Calculated properties

[TM] tetragonal Ta4Rh5In (space group P4/mmm), (1 1 0) face, film thickness 8.1 Å: density of states within about 0.2 eV of the Fermi level = 0.848 states/eV per atom